DFT-HSE06 gives Si on the N site next to Si on the N site in β-trisilicon tetranitride (charge -1, spin 1/2, on the N site with 3 Si at a mean 1.73 Å and the N site with 3 Si at a mean 1.73 Å, about C1 symmetry, nucleus: Si with 4 N at 1.72 to 1.80 Å, 2.7 Å from the atom with the most spin) (remark: this charge is never the stable one) a Voronoi spin population of the atom of 0.151 electrons, a PAW-sphere s spin population of the atom of 0.001 electrons, a p-orbital spin population in the atom's PAW sphere of 0.027 electrons and a N_d↑ − N_d↓ in the atom's PAW sphere of 0.022 electrons.

r2SCAN on HSE06 geometries gives Be at a substitutional site next to Mg at a substitutional site in cubic diamond (carbon) (charge -1, spin 1/2, about Cs symmetry, nucleus: C with 3 C at 1.49 to 1.50 Å and 1 Mg at 2.01 Å, with the most spin) a Voronoi spin population of the atom of 0.444 electrons.

PBEsol on HSE06 geometries predicts that N at a substitutional site next to a single vacancy in α-germanium (at the measured lattice, charge -2, spin 1/2, about Cs symmetry, nucleus: Ge with 4 Ge at 2.45 to 2.49 Å, 4.33 Å from the atom with the most spin, mean of 2 alike) (remark: probably depends on the cell's size; sensitive to the k-mesh) has a Voronoi spin population of the atom of 0.031 electrons.

r2SCAN on HSE06 geometries gives a substitutional W impurity at the Hf site next to a H interstitial in monoclinic hafnium dioxide (space group P2_1/c) (charge 0, spin 1/2, about C1 symmetry, nucleus: Hf with 7 O at 2.04 to 2.26 Å, 3.34 Å from the atom with the most spin) a Voronoi spin population of the atom of 0.007 electrons.

r2SCAN on HSE06 geometries gives a substitutional Li impurity at the Mg site next to a substitutional N impurity at the O site in magnesium monoxide (space group Fm-3m) (charge 0, spin 1, about C2v symmetry, nucleus: Mg with 5 O at 2.03 to 2.12 Å and 1 N at 2.19 Å, 2.19 Å from the atom with the most spin, mean of 4 alike) a Voronoi spin population of the atom of 0.005 electrons.

DFT-HSE06 predicts that a substitutional B impurity at the C site next to a substitutional P impurity at the C site in 4H-carborundum (4H polytype, charge +1, spin 1/2, on the quasi-cubic site of C and the quasi-cubic site of C, about C1 symmetry, nucleus: Si with 3 C at 1.88 to 1.89 Å and 1 B at 1.94 Å, 1.94 Å from the atom with the most spin, mean of 2 alike) has a Voronoi spin population of the atom of 0.004 electrons, a PAW-sphere s spin population of the atom of -0.002 electrons, a p-orbital spin population in the atom's PAW sphere of -0.004 electrons and a N_d↑ − N_d↓ in the atom's PAW sphere of 0.005 electrons.

r2SCAN on HSE06 geometries predicts that W at a substitutional site in c-elemental silicon (charge -1, spin 1/2, about D2d symmetry, nucleus: Si with 4 Si at 2.35 to 2.36 Å, 3.87 Å from the atom with the most spin, mean of 4 alike) has a Voronoi spin population of the atom of 0.021 electrons.

DFT-HSE06 gives F on O's site next to interstitial F in monoclinic ZrO2 (space group P21/c) (charge -1, spin 1/2, on the O site with 3 Zr at a mean 2.09 Å, about C1 symmetry, nucleus: Zr with 6 O at 2.13 to 2.30 Å and 2 F at 2.31 to 2.52 Å, with the most spin) a Voronoi spin population of the atom of 0.525 electrons, a PAW-sphere s spin population of the atom of 0.043 electrons, a p-orbital spin population in the atom's PAW sphere of -0.002 electrons, a N_d↑ − N_d↓ in the atom's PAW sphere of 0.399 electrons and a f-orbital spin population in the atom's PAW sphere of 0.001 electrons.

DD-PBE0 on HSE06 geometries predicts that a substitutional P impurity at the N site next to a substitutional P impurity at the N site in hexagonal gallium mononitride (charge +1, spin 1/2, about Cs symmetry, nucleus: P with 4 Ga at 2.23 to 2.29 Å, part of the defect and with the most spin, mean of 2 alike) (remark: this charge is never the stable one) has a Voronoi spin population of the atom of 0.276 electrons.

PBEsol on HSE06 geometries predicts that a substitutional Fe impurity at the Si site in zinc blende Si0.5Ge0.5 (an ordered alloy, charge -1, spin 5/2, about Td symmetry, nucleus: Fe with 4 Ge at 2.43 Å, part of the defect and with the most spin) (remark: the ground state is unsure) has a Voronoi spin population of the atom of 3.481 electrons.

PBEsol on HSE06 geometries predicts that a substitutional P impurity at the Si site next to a substitutional P impurity at the Si site in sinoite (disilicon dinitride oxide) (charge -1, spin 1/2, about C1 symmetry, nucleus: P with 1 O at 1.62 Å and 1 N at 1.73 Å, part of the defect and with the most spin) (remark: this charge is never the stable one) has a Voronoi spin population of the atom of 0.644 electrons.

DFT-HSE06 gives N on O's site next to Si on Hf's site in HfSiO4 (space group I41/amd) (charge -2, spin 1/2, about C1 symmetry, nucleus: Si with 1 N at 1.68 Å and 2 O at 1.77 to 1.79 Å, part of the defect and with the most spin) a Voronoi spin population of the atom of 0.622 electrons, a PAW-sphere s spin population of the atom of 0.221 electrons, a p-orbital spin population in the atom's PAW sphere of 0.174 electrons and a N_d↑ − N_d↓ in the atom's PAW sphere of 0.004 electrons.

PBEsol on HSE06 geometries gives a substitutional Ga impurity at the Hf site next to a substitutional Ta impurity at the Hf site in ordered Hf0.5Zr0.5O2 (space group Pc) (polar orthorhombic phase, Hf and Zr in alternate (001) planes, charge +1, spin 1/2, about C1 symmetry, nucleus: Ta with 7 O at 1.92 to 2.27 Å, part of the defect, 4.22 Å from the atom with the most spin) (remark: a lower, rearranged state exists) a Voronoi spin population of the atom of 0.000 electrons.

DFT-HSE06 predicts that a substitutional Ca impurity at the Y site next to a substitutional Ge impurity at the Y site in bixbyite yttrium(III) oxide (charge +2, spin 1, on the Y site with 6 O at a mean 2.28 Å and the Y site with 6 O at a mean 2.28 Å, about C1 symmetry, nucleus: Y with 6 O at 2.20 to 2.46 Å, 4.7 Å from the atom with the most spin) has a Voronoi spin population of the atom of -0.013 electrons, a PAW-sphere s spin population of the atom of -0.002 electrons, a p-orbital spin population in the atom's PAW sphere of -0.007 electrons and a N_d↑ − N_d↓ in the atom's PAW sphere of -0.015 electrons.

DD-PBE0 on HSE06 geometries gives a substitutional N impurity at the O site next to a substitutional Zn impurity at the Sn site in tetragonal rutile tin(IV) oxide (charge -2, spin 1/2, about C2v symmetry, nucleus: Sn with 5 O at 2.07 to 2.10 Å and 1 N at 2.08 Å, 2.08 Å from the atom with the most spin, mean of 2 alike) a Voronoi spin population of the atom of -0.004 electrons.

DFT-HSE06 gives Ga on the As site next to a substitutional Si impurity at the As site in zinc blende gallium monoarsenide (charge +1, spin 1, about Cs symmetry, nucleus: Ga with 3 As at 2.42 to 2.45 Å and 1 Ga at 2.55 Å, 2.55 Å from the atom with the most spin, mean of 2 alike) (remark: the ground state is unsure) a Voronoi spin population of the atom of 0.181 electrons, a PAW-sphere s spin population of the atom of 0.009 electrons, a p-orbital spin population in the atom's PAW sphere of 0.135 electrons and a N_d↑ − N_d↓ in the atom's PAW sphere of 0.018 electrons.

r2SCAN on HSE06 geometries predicts that Co on Ti's site in rutile TiO2 (space group P42/mnm) (charge 0, spin 1/2, about C1 symmetry, nucleus: Ti with 6 O at 1.88 to 2.01 Å, 3.5 Å from the atom with the most spin) (remark: a lower, rearranged state exists) has a Voronoi spin population of the atom of -0.003 electrons.

r2SCAN on HSE06 geometries gives a substitutional Y impurity at the Al site next to a vacancy on the O sublattice in sapphire (aluminium oxide) (charge -1, spin 1/2, about C1 symmetry, nucleus: Y with 7 O at 2.12 to 2.99 Å, part of the defect and with the most spin) a Voronoi spin population of the atom of 0.363 electrons.

PBEsol on HSE06 geometries predicts that a substitutional Hg impurity at the Ga site in zinc blende gallium monophosphide (charge 0, spin 1/2, about Cs symmetry, nucleus: P with 3 Ga at 2.32 to 2.35 Å and 1 Hg at 2.48 Å, 4.05 Å from the atom with the most spin, mean of 2 alike) (remark: probably depends on the cell's size; sensitive to the k-mesh) has a Voronoi spin population of the atom of 0.040 electrons.

PBEsol on HSE06 geometries predicts that a substitutional F impurity at the O site next to a vacancy on the La sublattice in hexagonal lanthanum(III) oxide (charge -3, spin 1/2, on the O site with 4 La at a mean 2.39 Å, about Cs symmetry, nucleus: La with 7 O at 2.31 to 2.72 Å, 3.96 Å from the atom with the most spin, mean of 2 alike) has a Voronoi spin population of the atom of 0.007 electrons.